Computed values

Compound; Symmetry; System; Theory; Remark; Result
HfO2:Al,Ce (antipolar Pbca, Al = 6.25% of cations, Ce = 3.12% of cations, compensating V_O = 1.56% of O sites); -; stress-free, one quasi-random Hf29Al2CeO63 cell; HSE06 on r2SCAN+rVV10 geometries; not checked against measurements; "HOMO offset relative to the polar orthorhombic Pca2_1 phase, with levels aligned at the anions -0.08 eV; CBM relative to the polar Pca21 phase's CBM, anion-aligned 0.30 eV"
pristine (101) face of TiO2 in the anatase structure; -; ordered monolayer of the phosphonic acid C12H27O3P (R-PO(OH)2 → RPO3H* + H*, R = dodecyl, H* on a surface anion), 3.45 molecules per nm², 2 per cell; rev-vdW-DF2; this kind of calculation missed its lab check; film thickness from the topmost atom of the uncoated substrate to the topmost atom of the monolayer, ignoring hydrogen 12.1 angstrom
Cl in place of one Si atom 4.5 Å below the Si-terminated IrSi(011) surface; -; axes b < a < c; RPBE on rescaled rev-vdW-DF2 geometries; "the same calculation in rev-vdW-DF2 missed its lab check on pure metals; a whole plane shifted sideways, so it may depend on the slab's size"; substitution energy of Cl for Si (Cl referenced to gas-phase HCl minus ½ H2, Si to solid Si) 4.71 eV
InGaZnO4 with an amorphous structure; -; "O atom (bonded to 1 In, 1 Ga and 2 Zn; 3.17 Å from the defect) at an O vacancy holding one H (charge -1; as H on metal; the missing O was bonded to 1 In, 1 Ga and 1 Zn; nearest metals Ga at 1.4 Å, In at 1.7 Å, Zn at 2.2 Å, Zn at 3.3 Å and In at 3.5 Å)"; LAK on r2SCAN geometries; "such values missed their lab check; a learned potential made the glass; metals trap two of the electrons, and in HSE06 such forms are almost never as stable as charge +1"; ¹⁷O quadrupole coupling C_Q (eQV_zz/h) 3.11 MHz
clean Ru(0001); -; "RuO4 adsorbed on a full inhibitor layer of acetylacetone (enol) (bound by Hacac → C5H7O2* + ½ H2; 2.5 per nm²), less one molecule per cell,, 1.57 nm² cell"; transition-state theory on optB88-vdW//r2SCAN+rVV10; "not checked against measurements; with estimated vibrations"; "molecular desorption activation energy from the local Arrhenius slope at 250 °C 4.10 eV; log10 of the molecular desorption rate constant in s⁻¹ at 150 °C -31.2; log10 of the molecular desorption rate constant in s⁻¹ at 250 °C -21.8; log10 of the molecular desorption rate constant in s⁻¹ at 350 °C -15.5"
otherwise H-covered Si(001)-2×1 with rebonded SB steps; -; reaction Si2H6(g) → Si2H5* + H* (dissociative adsorption) at two neighbouring rebonded atoms at a step's foot (bare Si and bare Si), 4.73 nm² cell; RPBE//r2SCAN+rVV10; r2SCAN+rVV10 missed its lab check on barriers; "activation barrier relative to the adsorbed state 0.02 eV; ETS − E(separated reactants) 0.25 eV; reverse activation energy 2.16 eV; overall barrier height, largest energy difference between any state and a later, higher one 0.25 eV"
unimolecular decomposition SO2F⁻ → O⁻ + SOF in vacuum; -; -; ωB97M-V//ωB97X-D3(BJ); not checked against measurements; 0 K dissociation energy 6.01 eV
Ca5Pb3; P63/mcm; r2SCAN structure; LAK; -; "ρ₀λ product along a (constant mean free path approximation) 66.0 ×10⁻¹⁶ Ω m²; product of bulk resistivity and electron mean free path for current along c, with constant mean free path 17.3 ×10⁻¹⁶ Ω m²; resistivity × mean free path (constant MFP, based on direction-averaged conductivity) 34.1 ×10⁻¹⁶ Ω m²"
Si(GeH3)3-H + HO2⁻ reaction (Si-H oxidation in water, cluster model of SiGe); -; 3 further explicit waters, etchant at 1 mol/L, multistep oxidation; ωB97M-V/C-PCM//B3LYP-D4; "this method missed its lab check; probably too high, as this functional overestimates saddles with a long O-O bond"; "activation free energy at 25 °C (largest rise from the reactants or any earlier minimum) 86.4 kJ/mol; log₁₀(k_TST/s⁻¹) per bond (25 °C, [etchant] = 1 M) -2.3"
MoSi2(110) surface step SiClI2(a) → SiClI(a) + I(a) (tetragonal phase, Mo/Si-terminated); -; -; harmonic transition-state theory on optB88-vdW//rev-vdW-DF2; "the same calculation in rev-vdW-DF2 missed its lab check on barriers; further bonds break past the saddle"; "log10 of the forward rate coefficient in s⁻¹ at 200 °C 11.3; log10 of the forward rate coefficient in s⁻¹ at 300 °C 11.5; log10 of the forward rate coefficient in s⁻¹ at 400 °C 11.6; log10 of the backward rate constant in site⁻¹ s⁻¹ at 300 °C and unit coverages 12.7"
disordered RuO2 layer on Ru(0001), with 3.8 OH per nm² (a model of ruthenium's native oxide); -; reaction OH* + AcOH → OAc* + H2O (AcOH = acetic acid), 1.57 nm² cell; r2SCAN+rVV10; "not checked against measurements; one patch of a glass that a learned potential made; the path is probably at a poor site"; "reaction energy with the products still adsorbed, referenced to the separated reactants -1.26 eV; overall reaction energy, separated reactants to separated products -0.43 eV; gaseous product desorption energy 0.83 eV"
the gas-phase dissociation YCl2(OiPr)⁺ → YCl(OiPr)⁺ + Cl; -; -; ωB97M-V//ωB97X-D3(BJ); not checked against measurements; 0 K dissociation energy 1.80 eV
diethylzinc on clean Al(111); -; coverage 0.91 per nm², intact; r2SCAN+rVV10; "this method missed its lab check; at best metastable, as a reacted form is lower in r2SCAN+rVV10"; adsorption energy (negative if bound) -0.76 eV
AlN (aluminium nitride); -; complex of C substituting for N and H in an interstitial position (C_N–H_i), charge -1, spin 1/2, about Cs symmetry, nucleus: Al with 3 N at 1.90 to 1.92 Å and 1 C at 1.92 Å, 3.64 Å from the atom with the most spin; DD-PBE0 on HSE06 geometries; this charge is never the stable one; "²⁷Al quadrupolar coupling constant -5.37 MHz; Voronoi atomic spin population ρ 0.066 electrons"
the aqueous cleavage of the Si-H bond of Si(SiH3)3-H (a cluster model of silicon) by water (helped by H3PO4); -; 3 further explicit waters, etchant at 1 mol/L, direct path with no adduct; LC-ωPBE-D3(BJ)/SMD//B3LYP-D4; this method missed its lab check; "activation free energy at 25 °C (largest rise from the reactants or any earlier minimum) 144.3 kJ/mol; log₁₀(k_TST/s⁻¹) per bond (25 °C, [etchant] = 1 M) -12.5"
NH occupying one Se site in an unsupported 1T-phase PtSe2 monolayer; -; -; r2SCAN+rVV10; -; equilibrium charge state at midgap 0.00 e
N substituting for O at the 180° domain wall on (010) in ferroelectric orthorhombic (Pca2_1) HfO2; -; with the tetragonal pattern reversed and the polar layers in register, which is locally Pbca, charge -1, defect at (0.25, 0.75, 0.25) of the non-polar parent's cell, 3-fold O site, one defect per 53 Å² of wall; LDA on r2SCAN+rVV10 geometries; "not checked against measurements; uncorrected for its images' field, which can attract the wall"; "E_bind (defect–wall, positive when attractive) 0.043 eV; energy difference between the two domains (absolute value) 0.000 eV"
amorphous Si2N2O; -; reaction Si-O + H2O → Si-OH + H-O of one molecule with one Si-O bond, at one 1.67 Å bond picked for a low product, with the attacked Si bonded to 2 O and 2 N, and the leaving O to 2 Si at an angle of 89° to the bond; transition-state theory on r2SCAN+rVV10; "not checked against measurements; a learned potential made the glass; may be several orders of magnitude too high; the highest of 2 saddles; no tunnelling or back reaction"; "lg k at 25 °C (rate constant k in s⁻¹, reactant molecule already beside the bond) -7.0; log10 per-bond rate (s⁻¹, equilibrated with 1 bar of gas, 25 °C) -17.4"
bare W(110); -; "reaction Zr(NMe2)4 → C8H23N4Zr* + H* (by C-H scission; Zr(NMe2)4 = tetrakis(dimethylamido)zirconium) at a full inhibitor layer of aniline (bound by aniline → C6H6N* + ½ H2; 2.0 per nm²), 1.48 nm² cell"; r2SCAN+rVV10; not checked against measurements; "energy of the transition state with respect to the separated reactants -0.51 eV; inhibitor-induced shift in transition-state energy (inhibited minus uninhibited surface, each at its best site) 3.27 eV; reaction energy with the products still adsorbed, referenced to the separated reactants -1.49 eV"
an isolated pair of neutral Mg and Ga atoms; -; lowest electronic state found, relative to the separate atoms; scalar-relativistic CCSD(T); not checked against measurements; "V(r = 0.2 Å) 7113.8 eV; V(r = 0.25 Å) 4520.2 eV; V(r = 0.3 Å) 2957.0 eV; V(r = 0.35 Å) 2005.2 eV; V(r = 0.4 Å) 1401.3 eV; V(r = 0.45 Å) 1006.4 eV"
amorphous multicomponent oxide with In, Ga and Zn cations in a mole ratio of 2:2:1; -; Zn atom (bonded to 4 O at 1.96 to 2.06 Å), defect-free, quenched sample 2; r2SCAN; "such values missed their lab check; a learned potential made the glass"; "⁶⁷Zn C_Q 13.0 MHz; quadrupole asymmetry parameter η 0.61"
gas-phase dissociative ionization e⁻ + CoH(chd) → Co(chd) + H⁺ + 2 e⁻; -; chd: 1,3-cyclohexadiene; ωB97M-V//ωB97X-D3(BJ); "not checked against measurements; a ground state's spin is unsure"; thermodynamic threshold energy at 0 K 16.71 eV
a-SiC:H with 42 at.% H (modeled as Si40C44H60); -; one N2 molecule, at one cell's lowest site, centred 2.3 Å from the nearest atom of the undisturbed glass, closest contact N to H 2.43 Å; r2SCAN on r2SCAN+rVV10 geometries; "not checked against measurements; the glass is a bond-switching model"; energy of solution from the gas phase (negative if energetically favourable) 0.27 eV
a-Al2O3-coated a-InGaZn4O7; -; "Zn atom (bonded to 3 O at 1.98 to 2.12 Å and 1 C at 2.00 Å; bonded to the added C; 3.6 Å into the amorphous InGaZn4O7 from the interface) at C on O's site with added H (charge -1; 1.6 Å into the amorphous InGaZn4O7 from the interface) in a stack"; HSE06 ΔSCF; "atoms' shifts narrowly missed their lab check; one small model of the interface; a lower structure may be missing"; Zn 2p core-level shift with respect to the mean binding energy in the interior of a-InGaZn4O7 without the defect -0.84 eV
β-Si3N4(0001) slab carrying 6.0 OH and 6.0 NH surface groups per nm²; -; reaction Ru(PhEt)(Et-chd) → Ru(PhEt)* + Et-chd (Ru(PhEt)(Et-chd) = (1-ethyl-1,4-cyclohexadiene)(ethylbenzene)ruthenium), 1.50 nm² cell, gas at 10 Pa; transition-state theory on r2SCAN+rVV10; "this method missed its lab check on sticking probabilities; a lower path may exist; from a constrained structure, not a true saddle; the slab has a lower form; with estimated vibrations"; "lg(r_net / s⁻¹) per site, competing pathways excluded, T = 150 °C -27.6; lg(r_net / s⁻¹) per site, competing pathways excluded, T = 250 °C -22.8; lg(r_net / s⁻¹) per site, competing pathways excluded, T = 350 °C -19.5; lg(r_net / s⁻¹) per site, competing pathways excluded, T = 450 °C -17.1"
the gas-phase abstraction ScCl3 + H → ScCl2 + HCl; -; -; transition-state theory with Eckart tunneling on ωB97M-V//ωB97X-D3(BJ); "not checked against measurements; in ωB97M-V at 300 °C it's limited by the products' separation, so only an upper bound; overstated, as the saddle lies below the reactants"; "log10 of the per-collision reaction probability at 100 °C in the high-pressure limit -6.9; log10 of the per-collision reaction probability at 200 °C in the high-pressure limit -5.3; log10 of the per-collision reaction probability at 300 °C in the high-pressure limit -4.3; log10 of the per-collision reaction probability at 400 °C in the high-pressure limit -3.6"
Si(110) surface with its remaining dangling bonds terminated by H; -; "reaction SiH2Cl2(g) → SiHCl2* + H* (dissociative adsorption; SiHCl2 goes to the Ge atom and H to the Si atom) at two bonded surface atoms (bare Si and bare Ge), 1.25 nm² cell"; HSE06-D3(BJ)//r2SCAN+rVV10; not checked against measurements; "E_ads of the unreacted molecule (negative = bound) -0.58 eV; energy of the product relative to the separated reactants -2.32 eV"
the aqueous cleavage of the Ge-Ge bond of Ge(GeH3)(SiH3)(OH)-GeH3 (a cluster model of SiGe) by water; -; 3 further explicit waters, in pure water, direct path with no adduct; B3LYP-D4/C-PCM; "this method missed its lab check; ωB97M-V's barriers for Ge and SiGe are far above those from measured etch rates"; Gibbs free energy increase at 25 °C between the two points that define the ωB97M-V barrier 150.1 kJ/mol
the gas-phase ion-pair formation e⁻ + WF3Cl2 → WF2Cl2⁺ + F⁻ + e⁻; -; -; PBE0-D3(BJ)//ωB97X-D3(BJ); not checked against measurements; thermodynamic threshold energy at 0 K 9.68 eV
bare tetragonal SrTiO3(001), TiO2-ended; -; -; HSE06 ΔSCF on r2SCAN+rVV10 geometries; "its lab check passed, but had no case like this; the real surface's full reconstruction is left out; its calibration, in a metal, may not carry over"; "Sr 3d5/2 binding energy (interior line, about 4 Å deep, referenced to the vacuum level, calibrated to one measured line) 137.60 eV; Ti 2p3/2 binding energy (interior line, about 4 Å deep, referenced to the vacuum level, calibrated to one measured line) 462.35 eV"
free-standing ZrO2 slab (parent phase: antipolar orthorhombic Pbca, orientation: (011), cation layers: 8); -; indexed on a 10.1 × 5.3 × 5.1 Å cell, with 3 H2O taken up on each face per 74 Å² cell; r2SCAN+rVV10; not checked against measurements; "longitudinal surface stress along the 7.32 Å edge of the surface cell (negative if compressive) 1.99 N/m; in-plane surface stress normal to the 7.32 Å lattice vector (positive = tensile) -0.65 N/m; magnitude of the surface stress fxy (x along the 7.32 Å cell edge) 0.35 N/m"
amorphous In-Ga-Zn oxide (In:Ga:Zn = 2:1:1); -; "In atom (bonded to 6 O; 3.95 Å from the defect) at interstitial H (charge +1; as a hydroxyl; nearest metals Zn at 2.5 Å, In at 2.6 Å, In at 2.7 Å, In at 2.9 Å and In at 3.2 Å)"; HSE06 on r2SCAN geometries; "such values missed their lab check, which had only other elements; a learned potential made the glass; the sign means little, as η is near 1"; ¹¹⁵In quadrupolar coupling constant C_Q -228 MHz